Task: estimate the a learned potential (on structures that it relaxed and DFT didn't) result for FeMg₃O₄ in C2/m, no. 12 (ion: O, by: vacancy, charge: 0, directions: 1).
Answer: migration barrier for O by vacancies in a neutral cell along the easiest path, by a learned potential 2.85 eV